DFT results

compound  space group  theory  result
fluorite-type LaH<sub>2</sub>  Fm-3m, no. 225  PBEsol  phonon-limited TCR at 300 K 0.39 % per K; phonon-limited mass resistivity at 300 K 81.9 μΩ cm g/cm³
tetragonal VSiAs  P4/nmm, no. 129  PBEsol  phonon-limited TCR at 300 K 0.40 % per K
cubic ZnNi<sub>6</sub>MgN<sub>2</sub>  Fm-3m, no. 225  PBEsol  phonon-limited TCR at 300 K 0.35 % per K
Pd3Pb2S2  R-3m  PBEsol  phonon-limited TCR at 300 K 0.35 % per K